Cs4CdFeF8 in Cmmm, orthorhombic by MS1 (remark: doubtful: it includes the strain energy of another functional's geometry) => energy of mixing from Cs2CdF4 and Cs2FeF4 in the I4/mmm structure -2.430 meV/atom